{"compound": "palladium silicide (Pd2Si)", "space_group": "P-62m", "system": "Si self-interstitial", "method": "RPBE", "remark": "the same calculation in r2SCAN missed its lab check on diffusion in compounds; a lower path may exist; the crystal distorts easily, so it may depend on the cell", "migration barrier in the basal plane [eV]": 2.88, "activation energy for diffusion in the basal plane (formation + migration), stoichiometric crystal at 300 °C [eV]": 3.35}